Computed values

crystal & case & method & remark & result \\
\hline
bare Ru(0001) surface & reaction Hf(OtBu)4 → C16H35HfO4* + H* (by C-H scission; Hf(OtBu)4 = tetrakis(tert-butoxo)hafnium) at a full inhibitor layer of (dimethylamino)trimethylsilane (bound by SiMe3(NMe2) → SiC5H14N* + ½ H2; 1.9 per nm²), less one molecule per cell,, 1.57 nm² slab cell, gas phase at 10 Pa & transition-state theory on optB88-vdW//r2SCAN+rVV10 & not checked against measurements; an unconfirmed saddle; assumes that the H is carried off; the inhibitors move aside, over an unknown barrier; with estimated vibrations & log10 of the net rate per site in s⁻¹, ignoring competing reactions (150 °C) 4.0; log10 of the net rate per site in s⁻¹, ignoring competing reactions (250 °C) 3.3; log10 of the net rate per site in s⁻¹, ignoring competing reactions (350 °C) 1.9 \\
methylated amorphous SiO2 (a model of SiOCH), with 2.8 Si-CH3 and 1.4 OH per nm² & reaction O-H* + GeH4 → O-GeH3* + H2, 1.45 nm² cell, gas at 10 Pa & transition-state theory on optB88-vdW//r2SCAN+rVV10 & r2SCAN+rVV10 missed its lab check on sticking probabilities; one patch of a glass that a learned potential made; the slab may have a lower form & log10 of the net rate per site in s⁻¹, ignoring competing reactions (150 °C) -16.6; log10 of the net rate per site in s⁻¹, ignoring competing reactions (250 °C) -13.2; log10 of the net rate per site in s⁻¹, ignoring competing reactions (350 °C) -10.8; log10 of the net rate per site in s⁻¹, ignoring competing reactions (450 °C) -9.0 \\
bare W(110) surface & reaction Hf(MeCp)2Me(OMe) → C14H19HfO* + H* (by C-H scission; Hf(MeCp)2Me(OMe) = methoxo(methyl)bis(methylcyclopentadienyl)hafnium) at a full inhibitor layer of bis(dimethylamino)dimethylsilane (bound by SiMe2(NMe2)2 → SiC4H12N* + C2H6N*; 1.3 per nm²), 1.48 nm² slab cell, gas phase at 10 Pa & transition-state theory on optB88-vdW//r2SCAN+rVV10 & not checked against measurements; assumes that the H is carried off; the inhibitors move aside, over an unknown barrier; with estimated vibrations & log10 of the net rate per site in s⁻¹, ignoring competing reactions (150 °C) -7.4; log10 of the net rate per site in s⁻¹, ignoring competing reactions (250 °C) -6.8; log10 of the net rate per site in s⁻¹, ignoring competing reactions (350 °C) -6.4 \\
amorphous Al2O3 with 7.2 OH per nm² & reaction O-H* + Mo(PhEt)2 → O-Mo(PhEt)(PhEt·H)* (Mo(PhEt)2 = bis(ethylbenzene)molybdenum) at a full inhibitor layer of aniline (bound by aniline + OH* → C6H6N* + H2O; 4.5 per nm²), less one molecule per cell,, 1.11 nm² cell, gas at 10 Pa & transition-state theory on r2SCAN+rVV10 & not checked against measurements; from a constrained structure, not a true saddle; one patch of a glass that a learned potential made; the final products' energy is unknown; the slab has a lower form; with estimated vibrations & log10 of the net rate per site in s⁻¹, ignoring competing reactions (150 °C) -74.3; log10 of the net rate per site in s⁻¹, ignoring competing reactions (250 °C) -60.6; log10 of the net rate per site in s⁻¹, ignoring competing reactions (350 °C) -51.2 \\
amorphous HfO$_2$ surface bearing 6.7 OH groups per nm² & reaction O-[C3H9Si]* + HfCpCl3 → O-Hf(C5H5)Cl2* + [C3H9Si]Cl (HfCpCl3 = trichloro(cyclopentadienyl)hafnium) at a full inhibitor layer of (dimethylamino)trimethylsilane (bound by SiMe3(NMe2) + H* → SiC3H9* + C2H7N; 2.5 per nm²), less one molecule per cell,, 1.19 nm² slab cell, gas phase at 10 Pa & transition-state theory on r2SCAN+rVV10 & not checked against measurements; one patch of a glass that a learned potential made; with estimated vibrations & log10 of the net rate per site in s⁻¹, ignoring competing reactions (150 °C) -14.7; log10 of the net rate per site in s⁻¹, ignoring competing reactions (250 °C) -12.3; log10 of the net rate per site in s⁻¹, ignoring competing reactions (350 °C) -10.8 \\
NH$_2$/NH-terminated amorphous Si$_3$N$_4$ (4.3 NH$_2$/nm², 4.3 NH/nm²) & reaction N-H* + Ru(tmm)(CO)3 → N-Ru(CO)3(tmm·H)* (Ru(tmm)(CO)3 = tricarbonyl(trimethylenemethane)ruthenium) at a full inhibitor layer of CF3COOH (bound by CF3COOH + NH2* → C2O2F3* + NH3; 3.4 per nm²), 1.16 nm² slab cell, gas phase at 10 Pa & transition-state theory on r2SCAN+rVV10 & not checked against measurements; from a constrained structure, not a true saddle; its edge-sharing tetrahedra may be unusually reactive; one patch of a glass that a learned potential made; the product can fall back, so it assumes a further step that takes 1 s; the slab has a lower form; the true top may be higher; with estimated vibrations & log10 of the net rate per site in s⁻¹, ignoring competing reactions (150 °C) -21.0; log10 of the net rate per site in s⁻¹, ignoring competing reactions (250 °C) -19.6; log10 of the net rate per site in s⁻¹, ignoring competing reactions (350 °C) -18.6 \\
pristine TiN(100) & reaction [C6H4N3]* + MoCl5 → Cl* + [C6H4N3]MoCl4* at a full inhibitor layer of benzotriazole (bound by benzotriazole → C6H4N3* + ½ H2; 5.0 per nm²), 1.78 nm² slab cell, gas phase at 10 Pa & transition-state theory on optB88-vdW//r2SCAN+rVV10 & not checked against measurements; a structure isn't fully relaxed; from a constrained structure, not a true saddle; its electronic state is in doubt; the adsorbed precursor is ionized, so this holds only at about one per cell; the final products' energy is unknown; with estimated vibrations & log10 of the net rate per site in s⁻¹, ignoring competing reactions (250 °C) -55.8; log10 of the net rate per site in s⁻¹, ignoring competing reactions (400 °C) -43.9; log10 of the net rate per site in s⁻¹, ignoring competing reactions (550 °C) -36.3 \\
bare Mo(110) & reaction SiH3(NiPr2) → SiH2(NiPr2)* + H* (SiH3(NiPr2) = (diisopropylamino)silane) at a full inhibitor layer of butanethiol (bound by BuSH → C4H9S* + ½ H2; 5.9 per nm²), 1.54 nm² cell, gas at 10 Pa & transition-state theory on rev-vdW-DF2//r2SCAN+rVV10 & not checked against measurements; from a constrained structure, not a true saddle; the final products' energy is unknown; the inhibitors move aside, over an unknown barrier; the top may be a constrained point on the way into the layer; with estimated vibrations & log10 of the net rate per site in s⁻¹, ignoring competing reactions (150 °C) -42.5; log10 of the net rate per site in s⁻¹, ignoring competing reactions (250 °C) -34.7; log10 of the net rate per site in s⁻¹, ignoring competing reactions (350 °C) -29.4 \\